Task: estimate the DFT-PBEsol result for Hf2NbPt in Fm-3m.
Answer: DOS within ~0.2 eV of E_F 1.035 states/eV per atom, average Fermi velocity 2.865 10⁵ m/s, G_VRH 69.56 GPa, E_VRH 183.9 GPa, elastic stiffness constant C11 270.9 GPa and elastic stiffness constant C12 123.1 GPa

Task: estimate the OFR2 result for trigonal CaSr2Se3 in P-3m1.
Answer: E_f -2.2 eV atom⁻¹

Q: What does r2SCAN+SOC give for tetragonal RuV5Ge2 in P-4m2?
A: The DOS within ~0.2 eV of E_F is 0.506 states/eV per atom.

Q: What does DFT-HSE06 give for monoclinic Y2C3N6 in C2/m (biaxially strained by +2.4% in the (001) plane, cell otherwise fixed)?
A: The calculated smallest direct gap is 3.820 eV, the energy relative to the unstrained structure is 8.639 meV/atom and the mean in-plane stress σ_∥ (positive = tensile) is 4.291 GPa.

Task: estimate the DFT-HSE06 result for tetragonal Zn2Hg2BeSe5 in I-4m2.
Answer: calculated band gap 1.3 eV

Q: What does PBEsol+SOC give for cubic ZnMnIn2F6 in Fm-3m (under biaxial strain of -2% in the (110) plane)?
A: The net magnetization is 0.5 Bohr magnetons per atom.

Task: estimate the Stillinger-Weber (force field) result for tetragonal Zn4HgTe5 in I-4.
Answer: average volume per atom 29 Å3/atom

Task: estimate the sX-LDA result for stannite-type SnCoCu2Se4.
Answer: calculated band gap 0.8 eV

Q: What does r2SCAN+SOC give for CaSn2Te3 in P-3m1?
A: The direction-averaged hole mass m_h (harmonic mean) is 0.104 m_e.

Task: estimate the HSE12 result for rhombohedral WTa3O6 in R3.
Answer: average volume per atom 11 Å3/atom

Q: What does DFT-r2SCAN give for orthorhombic NiPdW in Cmcm?
A: The DOS within ~0.2 eV of E_F is 0.620 states/eV per atom.

Q: What does MACE-MPA-0 (machine-learned potential) give for RbAlO2 in I-42d?
A: The compression modulus is 70 GPa.

Q: What does DFT-HSE06 give for monoclinic YAcNa2TeS3 in Pm?
A: The effective mass of electrons is 0.55 m_e.

Task: estimate the DFT-r2SCAN result for orthorhombic PbCsBr3 (-1.6% [010] uniaxial strain).
Answer: energy relative to the unstrained structure 0.594 meV/atom and σ (uniaxial, tension positive) -0.307 GPa

Task: estimate the DFT-PBEsol result for orthorhombic Pb3Se2Te in Imm2 (lattice parameters set to Hg3Se2Te values).
Answer: min. optical phonon freq. at Γ (imag. as negative) 23.26 1/cm

Q: What does DFT-r2SCAN give for orthorhombic TiZrSi4 in Amm2?
A: The room-temperature resistivity is 22 μΩ cm.

Q: What does DFT-PBEsol give for Ca3MgO in Pm-3m?
A: The compression modulus is 44 GPa.

Q: What does PET-OMat-S (machine-learned potential) give for Cu2Ge4SbAs5 in Cm?
A: The E_f is 0.0 eV atom⁻¹.

Task: estimate the DFT-PBEsol result for trigonal TiZrN2 in P-3m1.
Answer: E_f -1.8 eV atom⁻¹

Q: What does DFT-HSE06 give for tetragonal In3Hg2Na3Te8 in P-4?
A: The calculated smallest direct gap is 1.254 eV.

In experiments on unstrained CoLiO2 (HT-LCO, layered, R-3m), a = 2.816, c = 14.08 Å. In experiments on unstrained CoLiO2 (layered rhombohedral, R-3m), the density is 5.05 g/cm³.
Q: What does DFT-r2SCAN give for O3-CoLiO2 (+2.4% [1-100] uniaxial strain)?
A: The cell parameter a is 2.856 Å, the lattice parameter c is 13.88 Å, the ρ_calc is 5.049 g cm⁻³, the mean distance to the closest neighbouring atom is 1.957 Å, the d_min(Co–first shell) is 1.917 Å and the longest Co–X distance (X = first-shell neighbor) is 1.933 Å.

Task: estimate the DFT-PBEsol result for Nb4Ru2Mo3 in P-3m1.
Answer: DOS within ~0.2 eV of E_F 0.646 states/eV per atom, G_VRH 102.7 GPa, E_VRH 270.9 GPa, elastic stiffness constant C11 382.1 GPa, elastic stiffness constant C12 179.4 GPa and elastic stiffness constant C13 187.5 GPa

Task: estimate the PET-OMat-S (machine-learned potential) result for tetragonal CuAl2Mo in P4/mmm.
Answer: average volume per atom 14 Å3/atom

Q: What does DFT-PBEsol give for tetragonal CaRb2Cl2I2 in I4/mmm (at 6 GPa) (remark: without LO-TO splitting)?
A: The ω_max(Γ) is 408 1/cm.